First-principles data

Q: What does r2SCAN give for Ta2Be [I4/mcm]?
A: The density is 13.92 g/cm³, the energy above competing phases is -16 meV/atom, the cohesive energy is 6.76 eV/atom and the states at Fermi level is 0.58 per eV per atom.

Q: What does r²SCAN+rVV10 give for NaI (100) [Fm$\bar{3}$m]/PbSe (100) [Fm$\bar{3}$m]?
A: The work of separation is 0.476 J/m², the shortest distance across is 3.06 Å and the interface dipole is -0.0977 eV.

Q: What does HSE06+SOC give for the In$_{0.375}$Ga$_{0.625}$As$_{0.0625}$Sb$_{0.9375}$–AlAs$_{1-x}$Sb$_x$ (x = 0.6875) heterointerface grown on In$_{0.125}$Al$_{0.875}$Sb(001)?
A: The electron barrier from the first layer into the second is 0.496 eV, the hole barrier from the first layer into the second is 0.449 eV, the calculated first layer's gap is 0.246 eV and the calculated second layer's gap is 1.19 eV.

Task: estimate the r²SCAN with HSE06 band edges result for ZnS (001) covered by TiGe$_2$ (remark: this method failed a lab check: a barrier's change between two contacts on one III–V crystal; this method failed a lab check: a barrier's change between two nitrides or other such compounds on Si or Ge).
Answer: electron barrier 1.21 eV and hole barrier 2.15 eV

Q: What does r²SCAN+rVV10 give for V$_2$AlC (0001) [P6$_3$/mmc]/MgO (100) [Fm$\bar{3}$m], coincidence cell 2?
A: The shortest distance across is 2.41 Å and the interface dipole is 2.75 eV.

Q: What does r²SCAN+rVV10 give for CdS (110) [F$\bar{4}$3m]/NaInS$_2$ (10$\bar{1}$4) [R$\bar{3}$m]?
A: The work of separation is 0.599 J/m², the shortest distance across is 2.62 Å and the interface dipole is 0.954 eV.

Task: estimate the r²SCAN+rVV10 result for Tl2BeIn4F8 [P-4n2].
Answer: calculated band gap 1.82 eV

Task: estimate the r²SCAN+rVV10 result for CeO$_2$ (111) [Fm$\bar{3}$m]/GaP (111)A [F$\bar{4}$3m], coincidence cell 3.
Answer: work of separation 1.44 J/m², shortest distance across 1.93 Å and interface dipole -0.121 eV